compound; space group; theory; states at Fermi level with spin-orbit coupling [per eV per atom]
BaAu2VSe4; I222; r2SCAN+rVV10; 0.10
Y2Pd9Sb; P4/mmm; DFT (r2SCAN); 0.17
Tl₅UTe₄; C2/m; r2SCAN+rVV10; 0.22
Ba₂Pt₃AuSb₄; P4̄m2; r2SCAN+rVV10; 0.48